Calculated properties

| Crystal | Symmetry | System | Functional | Remark | Result |
|---|---|---|---|---|---|
| zinc-blende ZnS(110), with one H2S for each top Zn, a third of them split into SH and H | - | band of the bend of SH bonded to Hf and Zn (the highest in wavenumber of 4 such; one mode per cell) at the reacting site after the step S-H* + HfCl4 → S-HfCl3* + HCl, 1.2 nm² cell | r2SCAN+rVV10 | the product may have lower forms | harmonic wavenumber 654 cm^-1; harmonic wavenumber ν̃ of the deuterated analogue (D instead of H) 475 cm^-1 |
| Ta | Im3̄m | random distribution of Ge on the Ta sublattice, 6.0 defects per 100 lattice sites | GGA-PBEsol | - | volumetric mass density 16.7 g/cc; ΔV/V0 vs. the defect-free crystal with equal site count (uncertainty ≥ 0.5 percentage points) -0.9 % |